Simulation summary

Crystal  System  Method  Remark  Result
monoclinic (P21/c) Hf0.5Zr0.5O2 with Nd on 18.8% of the cation sites and compensating vacancies on 4.69% of the O sites  stress-free, one quasi-random Hf13Zr13Nd6O61 cell  r2SCAN+rVV10  a more distorted form of the stress-free monoclinic phase is lower  CN_eff(Nd) 6.6; average length of bonds to Nd 2.360 Å; CN_eff(Hf) 6.5; average length of bonds to Hf 2.130 Å; CN_eff(Zr) 6.2; average length of bonds to Zr 2.124 Å
Nd-doped tetragonal (P42/nmc) HfO₂ with Nd on 12.5% of cation sites and compensating vacancies on 3.12% of O sites  unstressed, disorder represented by a single Hf₂₈Nd₄O₆₂ quasirandom cell  r2SCAN+rVV10  the tetragonal cell is distorted, and is tetragonal only on average  CN_eff(Nd) 7.6; average length of bonds to Nd 2.397 Å; CN_eff(Hf) 6.7; average length of bonds to Hf 2.141 Å; CN_eff(O) 3.4; average length of bonds to O 2.159 Å
Nd-substituted polar orthorhombic ZrO₂ with Nd on 6.25% of cation sites and 1.56% of the O sites vacant to compensate it  film orientation (111), 0% biaxial strain, Zr₃₀Nd₂O₆₃ simulation cell, one quasi-random structure  r2SCAN+rVV10  -  CN_eff(Nd) 6.5; average length of bonds to Nd 2.351 Å; CN_eff(Zr) 6.6; average length of bonds to Zr 2.144 Å; CN_eff(O) 3.3; average length of bonds to O 2.149 Å
polar orthorhombic (Pca21) HfO2 with Nd on 6.25% of the cation sites and compensating vacancies on 1.56% of the O sites  (001) film at +2% biaxial strain, one quasi-random Hf30Nd2O63 cell  r2SCAN+rVV10  -  CN_eff(Nd) 6.5; average length of bonds to Nd 2.360 Å; CN_eff(Hf) 6.5; average length of bonds to Hf 2.139 Å; CN_eff(O) 3.3; average length of bonds to O 2.145 Å
vacancy-compensated Nd-doped ZrO₂ (monoclinic, P21/c) with 12.5% Nd on cation sites and 3.12% vacancies on O sites  unstressed, disorder represented by a single Zr₂₈Nd₄O₆₂ quasirandom cell  r2SCAN+rVV10  -  CN_eff(Nd) 6.7; average length of bonds to Nd 2.360 Å; CN_eff(Zr) 6.5; average length of bonds to Zr 2.138 Å; CN_eff(O) 3.3; average length of bonds to O 2.152 Å